At the r²SCAN on r²SCAN+rVV10 geometries level, a Si atom (in C6H18N3Si; bonded to 3 N, and to 3 Co of the surface) of reacted SiH(NMe2)3 (split into C6H18N3Si (on Co) and H (on Co)) on clean Co(0001) (adsorption density 1.19 nm⁻²) (remark: other products may be lower) shows a Bader charge of Si (ground state) of 2.20 e, a Bader charge of Si (with the core hole, counting its charge) of 1.75 e and an adsorbate's gain of Bader electrons with the core hole (which overstates the charge transfer) of 1.03.

At the HSE06 ΔSCF on r²SCAN+rVV10 geometries level, a Hf atom (in C16H41HfN4; bonded to 4 N, and to O of the surface) of reacted Hf(NEt2)4 (turned into C16H41HfN4 (with H from the slab, on O)) on α-cristobalite SiO2(101) surface with 4.9 single silanol groups per nm² (adsorption density 0.61 nm⁻²) (remark: not checked against measurements; other products may be lower; less sure for a transition metal in a compound) shows a core-level Hf 4f7/2 binding-energy shift (relative to Hf bonded to 4 N in gaseous Hf(NEt2)4) of 0.45 eV.

At the LAK level, LaCuSb2 (space group P4/nmm) (r2SCAN-relaxed structure) (remark: without dispersion, so weakly bound layers or chains may lie too far apart) shows a ballistic conductance per area (across the (001) plane) of 0.105 ×10¹⁵ S/m², a ballistic conductance per area (across the (100) plane) of 0.446 ×10¹⁵ S/m², a ballistic conductance per area (across the (110) plane) of 0.387 ×10¹⁵ S/m², a ballistic conductance per area (across the (101) plane) of 0.415 ×10¹⁵ S/m² and a ballistic conductance per area (across the (111) plane) of 0.373 ×10¹⁵ S/m².

According to r²SCAN+rVV10, Ir_5/β-Si3N4(10-10) with surface NH2 and NH densities of 4.5 and 4.5 nm⁻², respectively (lowest-energy structure found, unreacted with the surface) (remark: this method missed its lab check; an atom lies within the surface; may include a change of the surface itself; rests on an intact structure that is metastable against reacting with the surface) has a binding energy per atom against isolated adatoms (positive if bound) of 2.17 eV and an energy to detach one atom as an isolated adatom of 3.01 eV.

According to B2GP-PLYP-D3(BJ)//ωB97X-D3(BJ), the gas-phase ion-pair formation e⁻ + SnMe2(NH2)2 → SnMe(NH2)2⁺ + CH3⁻ + e⁻ (remark: not checked against measurements) has a thermochemical threshold energy at 0 K of 9.09 eV.

According to LC-ωPBE-D3(BJ)/SMD//B3LYP-D4 with no outer waters, the aqueous conversion of [MoO2(C2HO4)2(H2O)2] (distorted octahedral, singlet, ligand bound by 2 carboxyl O, protonated at carboxyl O ×2) to [MoO2(C2HO4)2(H2O)] (octahedral, singlet, ligand bound by 3 carboxyl O, protonated at carboxyl O ×2) (balanced by liquid water; ligand, in any protonation state: oxalate) (remark: not checked against measurements) has a standard Gibbs energy change at 25 °C of -17.1 kJ/mol.

At the optB88-vdW//rev-vdW-DF2 level, H2 adsorbed on Ir(111) precovered with 2.9 PF3 per nm² (1.03 nm² cell) (remark: the same calculation in rev-vdW-DF2 missed its lab check on clean surfaces) shows an adsorption energy (negative if bound) of -0.14 eV and a change in adsorption energy from the clean surface (positive if weaker) of -0.08 eV.

According to rev-vdW-DF2, atomic N on the Al/Ir-terminated IrAl(110) surface (2.0 N atoms/nm², most stable site) has a largest displacement of a host atom of 0.37 Å and a strain energy of the host lattice of 0.54 eV.

According to hybrid DFT (HSE06), a near-interface H-decorated C_Si defect in the polar-face SiO2/4H-SiC stack (3.2 Å into the 4H-SiC from its (0001) silicon-face interface with SiO2 (interface 1)) (remark: one site in one model; the passivant doesn't stay bonded at the defect) has a net spin moment (charge state +1) of 0.00 μB.

At the DFT (PBEsol) level, the Σ3 (110) twist grain boundary in rock-salt TiC (remark: not checked against measurements) shows a grain boundary energy of 2.517 J/m².

At the HSE06 ΔSCF on r²SCAN+rVV10 geometries level, a surface Si atom (bonded to 3 Si, and to N of the adsorbate; 0.3 Å below the adsorbate-free surface's top heavy atom; one of 2 alike) beside reacted N2H4 (split into 2 × NH2 (on Si)) on clean Si(100)-p(2×2) surface with asymmetric dimers (adsorption density 0.85 nm⁻²) (remark: other products may be lower) shows a core-level Si 2p3/2 binding energy (from the vacuum level of the adsorbate-free surface, calibrated to one measured line) of 104.70 eV and a core-level Si 2p3/2 binding-energy shift (relative to the substrate's own line) of 0.41 eV.

According to HISS, interstitial hydrogen near the interface between amorphous Al2O3 and the underlying amorphous SiO2 (z = 5.1 Å into a-SiO2 (z = 0 at interface 1), nearest bonded atoms 1 O at q = +1 and 1 Si at q = -1) (remark: one site in one model; its depth differs with its charge; the same calculation in HSE06 missed its lab check) has an effective correlation energy U (charge 0) of -2.53 eV.

According to RPBE//rev-vdW-DF2, the N2H4 + Cl → NH2NH + HCl reaction with all species adsorbed on W(110) has an activation barrier from the separately adsorbed reactants of 1.49 eV.

According to PBE0-D3(BJ), gaseous Zr(NMe2)(OMe)3 has a Zr-N distance (centre to ligand) of 2.045 Å, a Zr-O distance (centre to ligand) of 1.929 Å, an intrinsic atomic orbital charge on the central Zr of 1.56 e and a Bader charge on the central Zr of 2.58 e.

According to r²SCAN+rVV10, HI adsorbed on bare Rh(111) (coverage 1.01 per nm², intact) (remark: this method missed its lab check; at best metastable, as a reacted form is lower in r2SCAN+rVV10) has an adsorption energy (negative if bound) of -0.97 eV.

According to HSE06 on r²SCAN+rVV10 geometries, a free-standing Hf0.5Zr0.5O2 slab (parent phase: polar orthorhombic Pca21, orientation: (101), cation layers: 5) (polar axis along c, alternating Hf and Zr planes, clean surfaces) (remark: this method missed its lab check; it may have no barrier to the lower form; only metastable; the k-mesh can miss a band edge) has an ionisation energy (from the bulk band edge, polarization's positive face) of 6.91 eV and an ionisation energy (from the bulk band edge, polarization's negative face) of 8.00 eV.

According to RPBE, S phase (Al2CuMg) (remark: not checked against measurements) has a product ρλ of resistivity and mean free path (constant mean free path, along a) of 11.3 ×10⁻¹⁶ Ω m², a product ρλ of resistivity and mean free path (constant mean free path, along b) of 16.4 ×10⁻¹⁶ Ω m², a product ρλ of resistivity and mean free path (constant mean free path, along c) of 10.7 ×10⁻¹⁶ Ω m² and a product ρλ of resistivity and mean free path (constant mean free path, averaged over directions) of 12.4 ×10⁻¹⁶ Ω m².

According to DFT (PBEsol), a (110) superlattice of perovskite SrTiO3 and BaTiO3 (3 and 1 cation planes in turn, stress-free, space group Pm) (remark: not checked against measurements; its symmetry isn't settled) has a lowest zone-center optical phonon (40-atom cell, no LO-TO splitting) of 28 cm-1 and a highest zone-center optical phonon (40-atom cell, no LO-TO splitting) of 819 cm-1.

At the PBEsol ΔSCF on r²SCAN geometries level, Au on Hf's site in monoclinic HfO2 (space group P21/c) (charge +1, atom: Au with 6 O at 1.97 to 2.11 Å, part of the defect) (remark: such values missed their lab check, which had only other elements; the frozen core may make Au's shifts too large; less sure, as charge may have moved towards the hole) shows a core-level Au 4f binding-energy shift (relative to Au on Hf's site at charge -3) of 4.54 eV.

According to optB88-vdW//rev-vdW-DF2, the reaction AlH2* + CuCl* → AlH2Cl* + Cu* on Cu(111) (remark: this method puts whole depositions too far uphill) has a reaction energy (each species adsorbed separately) of -0.39 eV.

According to LC-ωPBE-D3(BJ)/SMD//B3LYP-D4 with no outer waters and a literature proton hydration energy, the aqueous equilibrium [CrO2F(OH)] ⇌ [CrO3F]⁻ + H⁺ (remark: the same calculation in ωB97M-V/SMD missed its lab check; the method's mean absolute error on like measurements is 4.1 log units) has a pKa at 25 °C of -6.0.

At the r²SCAN+rVV10 on rescaled rev-vdW-DF2 geometries level, a layer of atomic F on the Si-terminated tetragonal MoSi2(112) surface (F areal density 4.8 atoms nm⁻²) (remark: the same calculation in rev-vdW-DF2 missed its lab check on pure metals) shows a mean adsorption energy per F atom (F taken from gaseous HF minus ½ H2, negative if exothermic) of -1.72 eV.

At the r²SCAN-D4//ωB97X-D3(BJ) level, the gas-phase ion-pair formation e⁻ + GeMe3(OMe) → GeMe2(OMe)⁺ + CH3⁻ + e⁻ (remark: not checked against measurements) shows a thermochemical threshold energy at 0 K of 9.64 eV.

According to DFT (r2SCAN), Li on Co's site in CoSi2 (space group Fm-3m) (remark: not checked against measurements) has a solution energy (against bulk Li and bulk Co) of 2.30 eV.

At the LAK on r²SCAN geometries level, an O atom (bonded to 1 Ga and 3 Zn at 1.95 to 2.07 Å) in amorphous 1:1:2 indium-gallium-zinc oxide (defect-free quenched configuration #2) (remark: such values missed their lab check; a learned potential made the glass; the sign means little, as η is near 1) shows a quadrupole coupling C_Q of ¹⁷O of 1.92 MHz.

According to transition-state theory on r²SCAN+rVV10, the reaction H* + H* → H2(g) (recombinative desorption) at two bonded surface atoms (Ga-H and P-H) on In0.5Ga0.5P (110) surface, otherwise clean (lateral cell area of 1.36 nm²) (remark: this method missed its lab check on barriers; a higher saddle may lie on the way; one random arrangement of the alloy) has a log10 of the rate constant of crossing the barrier in s⁻¹ (400 °C) of 1.7, a log10 of the rate constant of crossing the barrier in s⁻¹ (550 °C) of 3.8 and a log10 of the rate constant of crossing the barrier in s⁻¹ (700 °C) of 5.3.

At the DFT (r2SCAN) level, Sb_As in zinc-blende indium arsenide (space group F-43m) (electrically neutral) (remark: the host's gap nearly or wholly closes in this functional) shows a stretching force constant between Sb and In (the 4 nearest In) of 5.5 eV/Å².

At the PBE0-D3(BJ)//ωB97X-D3(BJ) level, MoO2Cl2 + CH3OH → MoO(CH3O)(OH)Cl2 (addition, gas phase) (remark: not checked against measurements) shows an activation enthalpy at 298 K (from separated reactants, singlet path) of 56.2 kJ/mol.

According to ωB97M-V/C-PCM//B3LYP-D4, the aqueous oxidation of the Si-Ge bond of Si(SiH3)2(OH)-GeH3 (a cluster model of SiGe) by HO2⁻ (3 further explicit waters, etchant at 1 mol/L, multistep oxidation) (remark: this method missed its lab check; the change with temperature is unreliable; ωB97M-V's barriers for Ge and SiGe are far above those from measured etch rates) has a log10 of the Eyring rate per bond in s⁻¹ (80 °C, 1 mol/L of etchant) of 9.0.

At the r²SCAN+rVV10 level, polar orthorhombic (Pca21) Hf0.5Zr0.5O2 with Ti on 6.25% of the cation sites ((001) film at -1% biaxial strain, one quasi-random Hf15Zr15Ti2O64 cell, lowest unconstrained path found for polarization reversal in 32 formula units) shows a volume per cation site (at the transition state) of 32.79 Å³ and a calculated band gap (at the transition state) of 3.44 eV.

At the ωB97M(2)//PBE0-D3(BJ) level, the gas-phase reaction BCl2(dmae) → BCl2 + dmae (dmae: 2-dimethylaminoethoxo) (remark: not checked against measurements) shows a bond dissociation enthalpy at 298 K of 631.8 kJ/mol.

According to r²SCAN+rVV10, a free-standing (101) slab of tetragonal (P42/nmc) ZrO2 with 5 cation layers (each surface loses 2 O per 45 Å² cell and gains 2 F per O lost, hkl referred to a 3.6 × 3.6 × 5.2 Å cell) (remark: not checked against measurements) has a change from the bulk in the spacing between cation layers 1 and 2 (counted from the surface, mean of both faces) of 2.4 % and a change from the bulk in the spacing between cation layers 2 and 3 (counted from the surface, mean of both faces) of 1.0 %.